First-principles data

| Compound | Symmetry | System | Functional | Remark | Average electron effective mass [m_e] |
|---|---|---|---|---|---|
| Sr2NbN3 | C2/c | biaxially strained by +2% in the (001) plane, cell otherwise fixed | DFT-r2SCAN | doubtful | 1.97 |
| CH8N4O4S | P-1 | at p = 1 GPa | rVV10 | doubtful | 5.11 |